| Compound | Symmetry | Case | Theory | Remark | Result |
|---|---|---|---|---|---|
| Mg in place of one Rh atom 4.5 Å below the stepped Rh(211) surface | - | - | BEEF-vdW on rescaled rev-vdW-DF2 geometries | the same calculation in rev-vdW-DF2 missed its lab check on pure metals | E_sub (Mg replacing Rh, solid Mg and Rh as references) -0.68 eV |
| saddle-point configuration for an inward H hop at the Cu(100) surface | - | end states: most stable surface site and most stable subsurface site down to 2.15 Å, moving atom: the most weakly adsorbed of 6 H per cell (10.2 nm⁻²), others remain adsorbed | rev-vdW-DF2 | the saddle leads to a state with another adatom moved | maximal host-lattice displacement u_max produced jointly by all H atoms in the cell 1.23 Å; elastic energy stored in the cell's host lattice by all its hydrogen atoms 0.79 eV |
| the reaction Mo(acac)3* → Mo(acac)2* + acac* on Mo(110) precovered with 1.1 acac per nm² | - | 1.75 nm² cell, acac: acetylacetonate | harmonic transition-state theory on optB88-vdW//rev-vdW-DF2 | the same calculation in rev-vdW-DF2 missed its lab check on clean surfaces' barriers; the layer rearranges into a higher form than its reference, and a lower one may exist; the barrier may be far too high, as the path may not begin at the reactant's lowest pose; close to its periodic image, so may depend on the cell's size; the search may have missed a lower arrangement of the layer; no saddle, and the path may rise further; may be too fast, as any rise to the separated fragments isn't counted | log₁₀ of the forward rate constant k_f (s⁻¹) at 200 °C 6.8; log₁₀ of the forward rate constant k_f (s⁻¹) at 300 °C 7.9; log₁₀ of the forward rate constant k_f (s⁻¹) at 400 °C 8.7 |
| a-InGaZnO (In:Ga:Zn = 2:1:2) | - | O atom (bonded to 2 In and 1 Ga at 1.84 to 2.18 Å), undefected host, quenched structure no. 5 | HSE06 on r2SCAN geometries | such values missed their lab check; a learned potential made the glass | ¹⁷O QCC (C_Q) 5.12 MHz |
| bare TiN (100) substrate | - | C atom (in C4H10Al; bonded to 3 H and C; one of 2 alike) of the adsorbed product of the step AlEt3 → AlEt2* + Et*, adsorbate coverage of 0.86 per nm² | r2SCAN on r2SCAN+rVV10 geometries | the product may have lower forms | Bader charge on C in the ground state 0.05 e; CLS_max − CLS_min for C 1s over like atoms (initial state) 0.10 eV |
| aluminium nitride | - | O substitutional on N, total magnetic moment 1 μB for q = 0 and 0 μB for q = -1 | HISS | one charge is never the lowest (negative U) | offset ΔQ of the potential energy curve minima for charge states 0 and -1 3.88 amu^½ Å; maximum atomic displacement between charge states 0 and -1 0.76 Å |
| fully strained Al₀.₂₅Ga₀.₇₅As on (001) GaAs | - | As atom (bonded to 1 Al at 2.42 Å and 3 Ga at 2.45 to 2.49 Å; 4.1 Å from the defect's centre; 4.9 Å into the Al0.25Ga0.75As from the interface) at Ga on As's site (charge -2; 5.0 Å into the Al0.25Ga0.75As from the interface) in a stack | PBEsol ΔSCF on HSE06 geometries | atoms' shifts narrowly missed their lab check; one small model of the interface; the alloy is an ordered stand-in | As 3d core-level shift relative to the same atom in the defect-free structure -0.49 eV; initial-state contribution to the As 3d core-level shift relative to the same atom without the defect -0.48 eV; final-state relaxation contribution to the As 3d BE shift vs. the same atom with no defect -0.01 eV |
| 2H-MoS2 | P63/mmc | C on S's site next to C on S's site, 2H polytype, at the measured lattice, charge -1, D3h symmetry | RPBE | - | carbon–carbon bond distance in the defect centre 1.707 Å |
| Cu diffusion along the coincidence interface of Ir(111) with Ti-terminated TiN(111) | - | matched at 16:13 surface cells, rotated by 13.9°, TiN strained by 0.8% and 0.8% | r2SCAN | this method missed its lab check; an idealized interface; metastable, as the host can rebuild around the defect | E_m of the substitutional Cu–Ir vacancy pair along [-101] 2.52 eV; E_m of the substitutional Cu–Ir vacancy pair along [1-21] 2.52 eV |
| bare α-quartz SiO2(0001), closed by siloxane bridges | - | reaction Sn(NMe2)4 → Sn(NMe2)3* + NMe2* (dissociative adsorption), A = 1.44 nm² per surface cell | r2SCAN+rVV10 | this method missed its lab check on barriers; another bond may react more easily; may be largely strain | activation energy for the back reaction 0.02 eV |
| gallium(III) arsenide | - | B substitutional on Ga adjacent to a Cu substitutional on Ga, charge -2, atom: B with 4 As at 2.14 to 2.18 Å, part of the defect | r2SCAN ΔSCF | such values missed their lab check, which had only other elements; one k-point can split like atoms by about 0.3 eV | B 1s binding energy minus that of boron substituting for gallium in charge state 0 -0.60 eV; B 1s BE shift due to initial-state effects, relative to the B-on-Ga defect at q = 0 -0.60 eV; final-state contribution to the B 1s core-level shift relative to B on the Ga site in charge state 0 0.00 eV |
| Al₃O₃N with an amorphous structure | - | reaction Al-O + HCl → Al-Cl + H-O of one molecule with one Al-O bond, single site selected for low E_TS, d(Al–O) = 1.95 Å, attacked Al bonded to 4 O + 1 N, leaving O to 3 Al, ∠Al–O–Al = 109° and 138° from this bond | PBE0-D3(BJ) on r2SCAN+rVV10 geometries | a learned potential made the glass; the molecule falls apart with no barrier | theoretical supercell band gap at Γ in the product state 5.61 eV |
| Ga substituting for W in amorphous W₅₀Si₂₀N₃₀ | - | mean value over the sites sampled | PBEsol on r2SCAN geometries | not checked against measurements; a learned potential made the glass; only 2 sites gave a value; sites were chosen for an easy hop of the host's atom | activation barrier for a jump into an adjacent vacant W site 0.48 eV |
| threefold-coordinated Si atom with one dangling bond and three N neighbours, near the interface between Si₃N₄ and GaN(1-100) | - | 4.5 Å into the amorphous Si3N4 from interface 1, total charge 0, reaction: Si• + H2 → Si-H + H | r2SCAN+rVV10 | one path at one site in one model; not checked against measurements | reaction energy from isolated reactants to isolated products 0.79 eV |
| 4H-carborundum | - | Ge substitutional on Si adjacent to an O substitutional on C, 4H polytype, charge +1, spin 1/2, on the hexagonal site of C and the quasi-cubic site of Si, about Cs symmetry, nucleus: O with 3 Si at 1.83 to 1.85 Å, part of the defect, 2.56 Å from the atom with the most spin | HSE06 | - | net p-electron spin within the atom's projector augmented-wave sphere 0.056 electrons |
| Ni solute at the CSL-matched Mo(110)‖Ti(0001) interface | - | areal solute density 1/1.05 nm⁻², commensurate 15:14 surface cells, θ = 0.4°, ε(Ti) = 1.4%, -0.6% | r2SCAN | this method missed its lab check; an idealized interface, with no sites tried inside the Ti; the partner has distorted; may depend strongly on the coverage; the host has moments that may be an artifact | solute-induced change in the work of separation per solute atom in the Rice-Wang model, solute on the Mo side after fracture (negative = embrittling) 1.18 eV; solute-induced change in work of separation, with the solute on the Mo side after fracture 0.18 J m⁻² |
| V_O near the a-Al₂O₃/a-SiO₂ interface | - | z = 2.6 Å into amorphous Al₂O₃, with z = 0 at interface 1 | HISS | one site in one model; includes a wider rearrangement of the stack; a lower structure may be missing; the same calculation in HSE06 missed its lab check | thermodynamic transition level ε(+2/0) relative to the valence band maximum of amorphous Al₂O₃ 4.81 eV |
| amorphous InGaZnO₄ surface with OH at an areal density of 6.9 nm⁻² | - | N atom (in C6H16HfN2; bonded to 2 C and Hf) of the adsorbed product of the step O-H* + O-Hf(NEtMe)3* → (O)2Hf(NEtMe)2* + HNEtMe (earlier: Hf(NEtMe)4 binds at O-H and loses NEtMe as HNEtMe), adsorbate coverage of 0.86 per nm² | HSE06 ΔSCF on r2SCAN+rVV10 geometries | its lab check passed, but had no case like this; one small patch, and a learned potential made the glass; the surface is metastable, as it has a lower form; the product may have lower forms | N 1s BE (vs. E_vac of the adsorbate-free surface, one-point calibration to experiment) 402.97 eV |
| HfZrO4 | Pc | W on Hf's site next to interstitial H, net spin 1 μB at charge +2 and 2 μB at charge +1, in a metastable form at charge +2 | DD-r2SCAN | the pair isn't bound at some charges; such values missed their lab check | vertical emission energy for radiative electron capture at charge state +2 2.13 eV; vertical photoionisation energy for electron release from charge state +1 3.95 eV |
| bulk PdCl2 | Pnnm | etch reaction PdCl2(s) + 2 C2H6(g) → Pd(C2H5)2(g) + 2 HCl(g) | RPBE//r2SCAN+rVV10 | only r2SCAN+rVV10 has a lab check's verdict | net reaction energy per atom removed 2.95 eV |
| anatase TiO2 (I41/amd) with Sb on 6.25% of the Ti sites (1.8×10²¹ cm⁻³) | - | periodic array of neutral dopants, at the undoped r2SCAN lattice, no spin-orbit coupling | r2SCAN | not checked against measurements | M_rms·V_cell for dopant scattering of electrons (q = 0.66 Å⁻¹, states 0.12 eV from E_c) 39 eV Å³ |
| gas-phase ion-pair formation e⁻ + Co(NMe2)2 → Co(NMe2)⁻ + NMe2⁺ (rearranged) + e⁻ | - | - | CCSD(T)//ωB97X-D3(BJ) | not checked against measurements | minimum energy thermochemically required for the reaction at 0 K 7.86 eV |
| freestanding polar orthorhombic (Pmn2_1) HfO₂ (011) slab with 5 cation layers | - | indexed on a 3.4 × 5.1 × 3.8 Å cell, at -1.5% biaxial strain, bare, faces named by its polarization as cut | r2SCAN+rVV10 | not checked against measurements; the film left that phase as it relaxed, and what it became depends on the search | cation layer 1–2 spacing (numbering from the +P face) 3.193 Å; cation layer 2–3 spacing (numbering from the +P face) 3.198 Å; cation layer 3–4 spacing (numbering from the +P face) 3.198 Å; cation layer 4–5 spacing (numbering from the +P face) 3.193 Å |
| substrate-free ZrO₂ film 6 cation layers thick, cut parallel to the (101) plane of the tetragonal P42/nmc crystal | - | 1 Ta on Zr sites and 1 N on O sites per 45 Å² cell, second cation layer from the surface, unterminated, Miller indices referred to a 3.6 × 3.6 × 5.2 Å cell | LDA on r2SCAN+rVV10 geometries | the same calculation in r2SCAN+rVV10 missed its lab check | segregation energy from the film center, negative if favorable -0.082 eV per Ta |
| amorphous In-Ga-O with In:Ga = 1:2 | - | Ga atom (bonded to 5 O; 2.85 Å from the defect) at an O vacancy holding two H (charge +2; as one H on metal and a hydroxyl; the missing O was bonded to 3 Ga; nearest metals Ga at 1.8 Å, Ga at 2.3 Å, Ga at 2.7 Å, Ga at 3.0 Å and Ga at 3.0 Å) | LAK on r2SCAN geometries | such values missed their lab check; a learned potential made the glass | C_Q(⁷¹Ga) -10.7 MHz |
| Ni-site W in the Σ5 (210)/[001] symmetric tilt GB of NiAl with the CsCl structure | - | segregant areal density 1.36 nm^-2 | r2SCAN | not checked against measurements | ΔE_seg, most stable site, referenced to the like site in bulk NiAl (negative for binding) -0.36 eV |
| reaction Co(tmeda)(C2H4)Cl* → Co(tmeda)Cl* + C2H4* on Co(0001) | - | tmeda: tetramethylethylenediamine | harmonic transition-state theory on r2SCAN+rVV10//rev-vdW-DF2 | the same calculation in rev-vdW-DF2 missed its lab check on barriers; a bond is so stretched that an adsorbate may be little more than its pieces; its magnetic state may differ from rev-vdW-DF2's; only an estimate, as no saddle converged | log₁₀ of the forward rate constant k_f (s⁻¹) at 200 °C 13.0; log₁₀ of the forward rate constant k_f (s⁻¹) at 300 °C 12.9; log₁₀ of the forward rate constant k_f (s⁻¹) at 400 °C 12.8 |
| H* on Si-terminated TaSi₂(10-12) with CH₃* preadsorbed at a coverage of 7.9 nm⁻² | - | in-plane cell area 1.53 nm² | r2SCAN+rVV10//rev-vdW-DF2 | the same calculation in rev-vdW-DF2 missed its lab check on clean surfaces; the surface itself rearranges; the layer has a lower arrangement that the search missed | formation energy w.r.t. H₂ gas -0.85 eV; ΔE_ads relative to the clean surface (positive = weaker adsorption) -0.39 eV |
| osmium | P6₃/mmc | isolated 1.08 nm thick (0001) slab, 5-atomic-layer slab, ordered F adsorption on the top side at a coverage of 7.7 × 10¹⁴ atoms/cm², conduction along [11-20] at 300 K | r2SCAN | not checked against measurements | ballistic conductance per unit width at E − E_F = -0.2 eV 15.1 G₀/nm; ballistic conductance per unit width at E − E_F = -0.1 eV 14.7 G₀/nm; ballistic conductance per unit width at E − E_F = +0.1 eV 16.3 G₀/nm; ballistic conductance per unit width at E − E_F = +0.2 eV 17.0 G₀/nm |
| Al₃Lu | Pm-3m | one extra Cl atom, on an Al site, having kicked out the Al atom | RPBE | not checked against measurements; a host atom left its site as it relaxed; may not be converged with the cell's size | relative formation energy of Cl (most stable site = 0) under extreme Al-rich conditions, at which a native defect forms at no energy cost 1.13 eV; relative formation energy of Cl (most stable site = 0) under extreme Lu-rich conditions, at which a native defect forms at no energy cost 1.47 eV; ΔE_f relative to the most stable Cl site (midpoint chemical potentials) 1.06 eV |
| the aqueous cleavage of the Si-H bond of Si(GeH3)3-H (a cluster model of SiGe) by F⁻ with NH4⁺ | - | 3 further explicit waters, etchant at 1 mol/L, its parts already together, associative path | LC-ωPBE-D3(BJ)/SMD//B3LYP-D4 | this method missed its lab check; the change with temperature is unreliable | common logarithm of the transition-state theory (TST) rate per bond per second with 1 molar pre-associated etchant at 80 °C -4.7 |
| amorphous In-Ga-Zn oxide (In:Ga:Zn = 5:1:6) | - | O atom (bonded to 1 Ga and 3 Zn; 3.34 Å from the defect) at an O vacancy with one H 2.7 Å away (charge -1; as H on metal; the missing O was bonded to 1 In, 1 Ga and 1 Zn; the metals nearest to the vacant site are Ga at 1.6 Å, Zn at 1.7 Å, In at 2.3 Å, Zn at 3.2 Å and Zn at 3.7 Å) | r2SCAN | such values missed their lab check; a learned potential made the glass; it may ionize in a larger cell; metals trap two of the electrons, and in HSE06 such forms are almost never as stable as charge +1 | ¹⁷O QCC (C_Q) -2.80 MHz; quadrupole asymmetry parameter η 0.78 |